First-principles data

transition-state theory on HSE06-D3(BJ)//r2SCAN+rVV10 run on (110) surface of silicon with every outermost atom terminated by a single hydrogen atom, etch step (*Si)(*SiH)SiF2 + HF(g) + H2O(g) → (*SiH)SiF3 + *SiH + H2O(g) (HF breaking the Si-Si back bond, with H2O as the proton's relay; once the site has reacted with 1 HF), 1.25 nm² surface cell (remark: r2SCAN+rVV10 missed its lab check on barriers) finished: log₁₀ of the surface reaction rate constant k (s⁻¹) from the adsorbed state at 25 °C = -4.2, log₁₀ of the surface reaction rate constant k (s⁻¹) from the adsorbed state at 250 °C = 2.0, log₁₀ of the surface reaction rate constant k (s⁻¹) from the adsorbed state at 600 °C = 5.1
transition-state theory on RPBE//r2SCAN+rVV10 run on α-cristobalite SiO2(101) slab terminated with F at an areal density of 4.9 nm⁻², etch step (*O)3SiF + HF(g) + H2O(g) → (*O)2SiF2 + *OH + H2O(g) (HF breaking the Si-O back bond, with H2O as the proton's relay), 1.63 nm² surface cell (remark: r2SCAN+rVV10 missed its lab check on barriers; a lower path may exist) finished: log₁₀ of the surface reaction rate constant k (s⁻¹) from the adsorbed state at 25 °C = -9.0
transition-state theory on HSE06-D3(BJ)//r2SCAN+rVV10 run on otherwise Cl-terminated Si(001)-(2×1), reaction Br* + H* → HBr(g) (recombinative desorption) at the two atoms of one dimer (Ge-Br and Ge-H), 2.36 nm² supercell (remark: r2SCAN+rVV10 missed its lab check on barriers; the products lie above the transition state) finished: log₁₀(k/s⁻¹) for barrier crossing at 400 °C = 0.5, log₁₀(k/s⁻¹) for barrier crossing at 600 °C = 3.4, log₁₀(k/s⁻¹) for barrier crossing at 800 °C = 5.3, log₁₀(k/s⁻¹) for barrier crossing at 1000 °C = 6.6